Ti2Ge in P63/mmc, (10-10) face, 11.6 Å film | PBEsol | surface energy 2.29 J/m²